DFT results

VNbN2 [Cmc21], (110) surface, 11.8 Å film; PET-OMat-S (machine-learned potential); surface energy: 2.64 J/m²
monoclinic PtPdTe2Se2 [#6], atomically thin sheet, 1L; PBE+D3(BJ); cleavage energy: 0.93 J/m²
NaBi [P4/mmm], (110) surface, 4.8 Å film; r2SCAN+rVV10 (remark: doubtful: it includes the strain energy of another functional's geometry); surface energy: 0.34 J/m²
orthorhombic ZrNiSi2 (1 0 0) surface [#31], 7.7 Å thick layer; DFT (PBE); work function: 3.99 eV